First-principles data

Crystal	Space group	Theory	Result
ZrSi₅N₈	I4̄	PET-OMat-S (machine-learned potential)	formation energy from the elements -1.02 eV/atom
MnRhNiSi	F-43m	DFT (r2SCAN)	cell volume per atom 12.4 Å³ per atom